Crystal  Symmetry  System  Method  Total (electronic + ionic) dielectric constant  experimental value
MgLa₂TiO₆  C2/m  +2.4% uniaxial deformation along [001], cell otherwise fixed  PBEsol  42.2  unstrained La(Mg0.5Ti0.5)O3 (alloy, P21/c): static permittivity = 27 (ceramic, at microwave frequency, sol-gel derived)